Within r²SCAN, Ca(BF4)2 in I41/acd is found to have a shear modulus of 18 GPa and a Young's modulus of 44 GPa.